DFT results

| Crystal | Symmetry | Case | Theory | Remark | Calculated E_g [eV] | experiment |
|---|---|---|---|---|---|---|
| YScSe | P4/nmm, #129 | +0.8% biaxial strain in the (001) plane | LAK | - | 0.00 | - |
| ordered Cd0.75Hg0.25Se0.25S0.75 | Imm2, #44 | - | GW (G₀W₀@r2SCAN) | - | 1.20 | - |
| Ge3Si3C2 | Pmm2 | -2.4% uniaxial strain along [001] | HSE06 | - | 0.49 | - |
| MgCd2Sn2Se5 | R-3m, #166 | - | PBE0-1/3 | - | 1.23 | - |
| SnMnS3 | P2_1/m, #11 | - | HSE06 | - | 0.00 | - |
| NiPdGe2O8 | Imm2, #44 | - | PBEsol | - | 0.00 | - |
| Cs3FeO4 | I4/mmm, #139 | - | HSE06 | doubtful: two programs disagree under PBEsol | 1.06 | - |
| CuAlTe2 | Ama2, #40 | - | GW (G₀W₀@r2SCAN) | - | 0.61 | CuAlTe2 (I-42d): band gap = 2.06 eV (approximate) |
| C6H8N2O2 | P2_1/c, #14 | at 0.5 GPa | HSE06+D3 | - | 3.20 | - |
| PdAu2InBi | P3m1 | - | HSE06 | - | 0.00 | - |
| Ga3AlP3As | Pmm2 | - | HSE06 | - | 2.10 | - |
| Ni3AlGe2 | P4/mmm, #123 | at 2.5 GPa | WC | - | 0.00 | - |
| Ti2Mo2N3 | I4/mmm, #139 | - | PBEsol | - | 0.00 | - |
| Zr2TiV6Mn3 | Immm, #71 | +0.5% uniaxial strain along [001] | HSEsol | - | 0.00 | - |
| TiSn3S8 | R-3m, #166 | +2% biaxial strain in the (11-20) plane, other dimensions held | PBEsol0 | - | 1.98 | - |
| Ba2TaSnO6 | P4/mmm, #123 | - | HSE06 | - | 0.00 | - |